Calculated properties

DFT (r2SCAN) predicts that monoclinic Al3GaPN3 [Pm] has a cell volume per atom of 12.6 Å^3/atom.

PET-OMat-S (machine-learned potential) gives Hf2TaMoC4 [I4/mmm] a cell volume per atom of 11.6 Å^3/atom.

DFT-PBEsol gives Cs3Sc2AlSb3H3 [R3] a cell volume per atom of 30.8 Å^3/atom.

DFT-PBEsol gives tetragonal Mg4K2Cs2SbAs3 [I4mm] (-1.5% biaxial strain in the (001) plane) a cell volume per atom of 29.6 Å^3/atom.

optPBE-vdW predicts that trigonal IrSF [P3m1] (at 2 GPa) has a cell volume per atom of 15.5 Å^3/atom.

HSEsol predicts that Ni5PtCu4Ga2 [C2/m] (remark: doubtful: it relaxed to a cell whose proportions differ from the given one's by over 8%) has a cell volume per atom of 11.5 Å^3/atom.

WC predicts that orthorhombic GeSiO4 [Cmmm] (at 8 GPa) has a cell volume per atom of 8.5 Å^3/atom.

hybrid DFT (HSE06) predicts that trigonal Sc2PtGa3 intermetallic [P3m1] has a cell volume per atom of 18.0 Å^3/atom.